orthorhombic Mg2CdHgTe4 (space group Amm2), neutral Li interstitial defect (Li_i), 32-atom cell, from the pure elements by SevenNet-0 (machine-learned potential) → E_f -0.90 eV
Ba8Sb5Te (space group I-4), neutral Sb vacancy (site 2 of 2), 28-atom cell, from the pure elements by r2SCAN+SOC (remark: doubtful: it includes the strain energy of another functional's geometry) → E_f 1.76 eV
cubic titanium arsenide (space group P213) by DFT (r2SCAN) → V/N 16.0 Å³/atom
cubic NaBa2O6I (space group Fm-3m), (110) face, 11.7 Å film by PBEsol+D3 → IP 5.27 eV
ScSbSeTe2, Bi substituting for Se in a sheet, 1 in 4 by hybrid DFT (HSE06) (remark: doubtful: it includes the strain energy of another functional's geometry) → ΔE_sub 2.91 eV
monoclinic Y3Sc2In3N8 (space group Cm), neutral N vacancy defect (Vac_N) (site 4 of 8), 32-atom cell by DFT (r2SCAN) → mean outward displacement of first-shell atoms from the defect site 0.038 Å, displacement d_max of the most displaced host atom 0.064 Å
ZrTi2Se6, 2D sheet by HISS (remark: doubtful) → IP 6.03 eV
tetragonal AgCu2MnSe4 (space group I-42m), Pb substitutional on Mn (Pb_Mn), 1 in 4 by DFT (r2SCAN) → density of states within about 0.4 eV of the Fermi energy 0.638 states/eV per atom, near-E_F spin polarization 18.15 %, total spin moment per cell 7.162 μB, largest on-site spin moment 3.921 μB
rhombohedral HgAsP (space group R3m), (11-20) face, 5.1 Å film by DFT-LDA → IP 4.69 eV
trigonal HfTiGe (space group P31m), Mo substitutional on Hf (Mo_Hf), 1 in 9 by r2SCAN+SOC (remark: doubtful: it includes the strain energy of another functional's geometry) → ΔE_sub 1.19 eV
orthorhombic CaMg5ZnCu (space group Imm2) by hybrid DFT (HSE06) (remark: doubtful: the cell and its end members may not have kept one structure) → E_mix (ref. CaMg5Cu2 and CaMg5Zn2, both Immm) 2.679 meV/atom
monoclinic Al8P5As3 (space group Pm) by MACE-MPA-0 (machine-learned potential) → V/N 21.6 Å³/atom
trigonal TiTa5Al2C4 (space group P-3m1), neutral Ta antisite on the Al site (Ta_Al), 48-atom cell by r2SCAN+SOC → density of states within about 0.4 eV of the Fermi energy 0.271 states/eV per atom
tetragonal Ti3Bi (space group I4/mcm), (100) face, 10.7 Å film by DFT (PBEsol) → WF 4.10 eV
Ni2Cu3Al3 (space group P-62m), (10-10) surface, 5.6 Å film by HSEsol → density of states within about 0.2 eV of the Fermi energy 0.404 states/eV per atom
Ge7Si4C (space group Cm) by GFN1-xTB (tight binding) → density of states within about 0.4 eV of the Fermi energy 0.126 states/eV per atom
trigonal SrSiV2O8 (space group P-3), (10-10) face, 4.6 Å film by DFT (PBEsol) → calculated minimum vertical band gap 2.001 eV
rhombohedral LaY4Al2 (space group R-3m), (10-11) face, 9.0 Å film by hybrid DFT (HSE06) → density of states within about 0.2 eV of the Fermi energy 0.849 states/eV per atom
tetragonal Ti2FeIr (space group P4/mmm), (110) face, 8.4 Å film by DFT (r2SCAN) (remark: doubtful) → density of states within about 0.2 eV of the Fermi energy 0.671 states/eV per atom, near-E_F spin polarization -17.82 %, largest on-site spin moment 2.223 μB
tetragonal Nb2Co2SiGe (space group P-4m2) by MACE-MPA-0 (machine-learned potential) → polycrystalline shear modulus in the Voigt-Reuss-Hill approximation 81.56 GPa, aggregate Young's modulus Y (VRH) 215.0 GPa, E_mix (ref. NbCoGe and NbCoSi, both F-43m) 3.833 meV/atom, polycrystalline Poisson's ratio ν (Hill average) 0.318, longitudinal sound velocity v_l (polycrystalline) 6.507 km s⁻¹, aggregate shear-wave velocity V_S 3.362 km s⁻¹
cubic NaPbIrH6 (space group F-43m) by DFT-LDA (remark: doubtful: it includes the strain energy of another functional's geometry) → heat of formation -0.27 eV per atom
trigonal TiTa3Nb2C3 (space group P3m1), neutral Nb antisite on the Ta site (Nb_Ta) (site 3 of 3), 36-atom cell by hybrid DFT (HSE06) → density of states within about 0.4 eV of the Fermi energy 0.337 states/eV per atom
orthorhombic ZrTi3Co4Ni4Zn4 (space group I222) by DFT (PBEsol) → V/N 12.3 Å³/atom
Mg3La2YAg3 (space group Amm2) by HSE12 (remark: doubtful: it includes the strain energy of another functional's geometry) → E_mix (ref. MgLaAg and MgYAg, both P-62m) 3.519 meV/atom
tetragonal LaIr2GaGe (space group P4/nmm) by PET-OMat-S (machine-learned potential) → second-order elastic constant C44 45.26 GPa, polycrystalline Poisson's ratio ν (Hill average) 0.366, longitudinal sound velocity v_l (polycrystalline) 4.096 km s⁻¹, aggregate shear-wave velocity V_S 1.884 km s⁻¹, Debye temperature from elastic wave velocities 236.5 K
orthorhombic Ag5Se2S (space group Imm2) by DFT (PBEsol) → lowest ω_opt(Γ) (< 0 if imaginary) 27.14 cm-1
tetragonal HfNb2N (space group P4/nmm), (101) face, 9.3 Å film by DFT (r2SCAN) → mean nearest-neighbor separation 2.305 Å, extent of the slab's atomic coordinates along the surface normal 8.085 Å, smallest interatomic separation 2.058 Å
tetragonal Pd14InSb (space group P4/mmm) by DFT (r2SCAN) → cell parameter a 5.660 Å, c lattice constant 7.722 Å
tetragonal Ti4N3 (space group I4/mmm), (100) face, 10.4 Å film by hybrid DFT (HSE06) → calculated electronic band gap 0.00 eV
NbTaW7 (space group Fmm2) by MACE-MPA-0 (machine-learned potential) → aggregate shear-wave velocity V_S 2.762 km s⁻¹, Debye temperature from elastic wave velocities 362.1 K
orthorhombic TiV2Mn (space group Immm), neutral Mn vacancy defect (Va_Mn), 36-atom cell, from the pure elements by DFT (PBEsol) → E_f 2.55 eV
A15 Nb3In, Re substitutional on Nb (Re_Nb), 1 in 24 by hybrid DFT (HSE06) → density of states within about 0.4 eV of the Fermi energy 0.991 states/eV per atom